BaLa8Ir4 (space group C2/m), (110) surface, 8.2 Å film / MACE-MPA-0 (machine-learned potential) / specific surface energy 0.62 J/m²
CrB-type SrGe (space group Cmcm), Ba substituting for Sr, 1 in 16 / DFT-PBEsol / energy of substitution 0.10 eV
rhombohedral As10Te3 (space group R-3m), neutral interstitial As, 52 atoms/cell / r2SCAN+D3(BJ) / average DOS within approximately ±0.4 eV of the Fermi level 0.255 states/eV per atom
trigonal ordered Hf0.25Ti0.75As0.5P0.5 (space group P3m1), Se atom occupying a P lattice site (next to 6 Ti), 1 out of 8 / r2SCAN+SOC / average DOS within approximately ±0.4 eV of the Fermi level 0.379 states/eV per atom